Q: What does HSE06 hybrid DFT give for F on O's site in monoclinic ZrO2 (space group P21/c) (in its lowest form at each charge) (remark: the supercell may bias an open shell's anisotropy; not checked against measurements)?
A: The dE_f/dε for biaxial strain in the (001) plane, tension positive, q = 0 is -29 meV/% and the strain derivative of the defect formation energy under uniaxial tension along [100], charge state 0 is -24 meV/%.